{"compound": "nickel copper gold selenide (NiCuAuSe)", "space_group": "Pm", "method": "r2SCAN+rVV10", "largest atomic moment [μB]": 0.90, "magnetisation [T]": 0.00, "size of the spin polarisation at Fermi level [%]": 0.00, "lead of parallel spins over the best other order [meV per magnetic atom]": -21}